Computed values

orthorhombic CrRuP (Pnma), under 5 GPa by DFT-PBEsol -> highest spin moment of any atom 2.233 Bohr magnetons, median optical excitation energy 1.405 eV
triclinic manganese(II) hexafluorotitanate (P1̄), -2% equibiaxial strain in (010) by DFT (r2SCAN) -> highest spin moment of any atom 4.373 Bohr magnetons, strain energy Es 1.941 meV/atom, mean in-plane normal stress in the tension-positive convention -1.229 GPa